Calculated properties

We ran r2SCAN+rVV10 on TaSn$_{2}$F$_{9}$ (space group P$\bar{3}$m1) and found that its E$_{f}$ is -2.97 eV atom⁻¹.
When TiScLa$_{2}$Ge$_{2}$ (space group Immm) is calculated with r2SCAN meta-GGA, the E$_{f}$ is -0.76 eV atom⁻¹.
When NaTi7N8 (space group Fm-3m) is calculated with r2SCAN meta-GGA, the E$_{f}$ is -1.75 eV atom⁻¹.
We ran r2SCANh on monoclinic BiAl₈Zn₈As₇S₈ (space group #8) and found that its E$_{f}$ is -0.78 eV atom⁻¹.